Simulation summary

* (001) Y3Ir surface in Pnma, Ir termination above Y: r2SCAN direction-averaged surface stress (tensile positive) -0.5 N/m
* (120) MoPt2Si3 surface in Pmc2_1, Si termination above Mo: r2SCAN direction-averaged surface stress (tensile positive) 0.6 N/m
* (101) CuAuAl4 surface in P4/mmm, Al termination above Al and CuAu: r2SCAN direction-averaged surface stress (tensile positive) 0.5 N/m
* Na2PdCl4 in P4/ncc, (100) surface, ending in Cl over Na: r2SCAN direction-averaged surface stress (tensile positive) -0.2 N/m
* CdSb2 in Pna21, (100) surface, ending in CdSb over 2 Sb: r2SCAN+rVV10 direction-averaged surface stress (tensile positive) 0.0 N/m
* (100) CaGa4 surface in C2/m, Ga termination above CaGa2: r2SCAN direction-averaged surface stress (tensile positive) 2.0 N/m
* (0001) Ca3Cu2Zn2P4 surface in P-3m1, Zn termination above P: r2SCAN direction-averaged surface stress (tensile positive) 0.8 N/m
* (100) Sc3RuGa2 surface in P4/mmm, half a plane of Sc termination above RuGa2: r2SCAN direction-averaged surface stress (tensile positive) 2.0 N/m
* Mo5Al22 in Fdd2, (100) surface, ending in MoAl2 (out of MoAl5) over Al (out of MoAl2), Al (out of MoAl5), half a plane of Al, Al, Mo (out of MoAl), Al, Al (out of MoAl), half a plane of Al, MoAl4 (out of MoAl5), MoAl (out of MoAl2), 3 Al (out of MoAl5) and 2 Al: r2SCAN direction-averaged surface stress (tensile positive) 3.5 N/m
* MgFe(CO3)2 in P-1, (1-11) surface, ending in 2 O over MgFeC2O2: r2SCAN+U direction-averaged surface stress (tensile positive) 1.3 N/m
* (010) Sc6SiTe5 surface in C2/m, Te termination above Te and 2 Sc: r2SCAN direction-averaged surface stress (tensile positive) 1.0 N/m
* Ba2YCu5S6 in C2/m, (010) surface, ending in Ba2YCu5S6 over Ba2YCu5S6: r2SCAN direction-averaged surface stress (tensile positive) 0.7 N/m
* (110) fergusonite LaNbO4 surface, La termination above O: r2SCAN direction-averaged surface stress (tensile positive) 1.2 N/m
* (101) LiCa2InGe2 surface in Pnma, Li termination above LiGe: r2SCAN direction-averaged surface stress (tensile positive) 0.4 N/m
* (103) YRu2P2 surface in I4/mmm, Ru termination above P: r2SCAN direction-averaged surface stress (tensile positive) 1.6 N/m
* (10-11) CuIn surface in P6/mmm, half a plane of Cu termination above In: r2SCAN direction-averaged surface stress (tensile positive) 1.0 N/m
* (100) PuB6 surface in Pm-3m, half a plane of Pu termination above B: r2SCAN direction-averaged surface stress (tensile positive) 0.7 N/m
* γ-Ti3O5 in C2/c, (001) surface, ending in half a plane of Ti over O, O, Ti and O: r2SCAN direction-averaged surface stress (tensile positive) 0.2 N/m
* (120) CaMgOS surface in Pca2_1, CaS termination above MgO: r2SCAN direction-averaged surface stress (tensile positive) 0.4 N/m
* (100) RbH2PO2 surface in Pnma, H termination above RbPO2: r2SCAN direction-averaged surface stress (tensile positive) 0.0 N/m
* (30-1) NiTeF2 surface in P2/c, F termination above NiTe: r2SCAN+rVV10 direction-averaged surface stress (tensile positive) 0.2 N/m
* (01-12) Co3Ga4 surface in R-3m, half a plane of Co termination above 2 Ga: r2SCAN direction-averaged surface stress (tensile positive) 1.4 N/m
* (10-11) Hf3Nb2Ga3 surface in P6_3/mcm, half a plane of Hf termination above Ga: r2SCAN direction-averaged surface stress (tensile positive) 2.0 N/m
* (10-11) TiP-type ZrAs surface in P6_3/mmc, half a plane of As termination above As and Zr: r2SCAN direction-averaged surface stress (tensile positive) 0.9 N/m
* (01-11) Pd2In3 surface in P-3m1, In termination above Pd: r2SCAN direction-averaged surface stress (tensile positive) 1.1 N/m
* (10-10) CrN surface in P6_3/mmc, N termination above 2 Cr: r2SCAN direction-averaged surface stress (tensile positive) 0.9 N/m
* (100) Ta3GeN surface in Cmcm, Ta3GeN termination above Ta3GeN: r2SCAN direction-averaged surface stress (tensile positive) 1.4 N/m
* Sc2Cu2Zn3 in C2/m, (010) surface, ending in Sc2Cu2Zn3 over Sc2Cu2Zn3: r2SCAN direction-averaged surface stress (tensile positive) 0.7 N/m
* (101) FePd2 surface in I4/mmm, half a plane of Fe termination above Pd: r2SCAN direction-averaged surface stress (tensile positive) 1.8 N/m
* Ca3Ag3Al in C2/m, (100) surface, ending in Ca over Ag: r2SCAN direction-averaged surface stress (tensile positive) -0.1 N/m
* (10-14) Ba2NF surface in R-3m, Ba termination above NF: r2SCAN direction-averaged surface stress (tensile positive) 1.0 N/m
* (110) Sc2VIr5B2 surface in P4/mbm, half a plane of V termination above ScIr2: r2SCAN direction-averaged surface stress (tensile positive) 4.8 N/m